Simulation summary

SiC in P-6m2, +1% uniaxial deformation along [11-20] by GFN1-xTB (tight binding) → computed band gap 2.2 eV [experiment: unstrained SiC (4H, P63mc): band gap = 3.26 eV (300 K)]
PtSnHf2Se8 in P2/m, +2.4% [100] uniaxial strain, lateral dimensions fixed by rVV10 → computed band gap 0.0 eV
AlAuYLi in F-43m by HSE → computed band gap 0.5 eV
MoNi in Pmma, +6.75% shear strain between [001] and [100] by LDA → computed band gap 0.0 eV
NiCu2ScB in P4/mmm by HSEsol → computed band gap 0.0 eV
ordered Sr0.5Ca0.5GeSe2 in P2/m, (001) in-plane biaxial strain of +2.4%, no out-of-plane cell relaxation by DD-r2SCANH → computed band gap 2.1 eV
ordered Sc0.5Ga0.5N in Pmm2 by HSE → computed band gap 2.5 eV
Hg2Cd2Mg2Te5S in C2 by r²SCAN → computed band gap 0.9 eV
GaLaSe2 in P21 by optB88-vdW → computed band gap 0.7 eV
Sr5BaSSe3Te2 in Cm by GW (G0W0 from HSE06) → computed band gap 3.1 eV
Ti2Ge in I4/mmm by r²SCAN → computed band gap 0.0 eV
In3GaSe3S in R3m, +4.5% shear strain between [1-100] and [0001] by HSE06+D3(BJ) → computed band gap 1.2 eV